Calculated properties

| Crystal | System | Method | Remark | Result |
|---|---|---|---|---|
| polar orthorhombic (Pca21) HfO2 with Mg on 3.12% of the cation sites and compensating vacancies on 1.56% of the O sites | coherently strained (111) film, +3% biaxial, disorder represented by one Hf31MgO63 quasirandom cell, single ferroelectric domain, 1-axis long, 3-axis parallel to the fluorite-referenced polarization | r2SCAN+rVV10 | not checked against measurements; functionals disagree widely | piezoelectric stress coefficient e33 -1.45 C/m2 |
| polar orthorhombic (Pca21) HfO2 with Nd on 6.25% of the cation sites and compensating vacancies on 1.56% of the O sites | coherently strained (111) film, -2% biaxial, disorder represented by one Hf30Nd2O63 quasirandom cell, single ferroelectric domain, 1-axis long, 3-axis parallel to the fluorite-referenced polarization | DFT-r2SCAN | not checked against measurements | piezoelectric stress coefficient e33 -1.33 C/m2; piezoelectric stress coefficient e31 -1.26 C/m2; piezoelectric stress coefficient e32 -1.47 C/m2; piezoelectric stress coefficient e15 -0.09 C/m2; piezoelectric stress coefficient e24 0.65 C/m2 |
| wurtzite AlN with In on 16.7% of the cation sites and Gd on 16.7% of the cation sites | stress-free, one quasi-random Al32In8Gd8N48 cell, single domain | r2SCAN+rVV10 | not checked against measurements | piezoelectric stress coefficient e33 1.52 C/m2; piezoelectric stress coefficient e31 -0.63 C/m2; piezoelectric stress coefficient e15 -0.43 C/m2; effective thin-film piezoelectric coefficient e31,f -1.23 C/m2 |
| Pca2₁ HfO2 with Mg on 6.25% and Ta on 12.5% of the cation sites | unstressed, one Hf26Ta4Mg2O64 special quasi-random structure, single-domain, long axis labelled 1, positive 3 along the polarization relative to the fluorite parent phase | DFT-PBEsol | not checked against measurements | piezoelectric stress coefficient e33 -1.39 C/m2; piezoelectric stress coefficient e31 -1.95 C/m2; piezoelectric stress coefficient e32 -1.49 C/m2; piezoelectric stress coefficient e15 -0.26 C/m2; piezoelectric stress coefficient e24 0.65 C/m2 |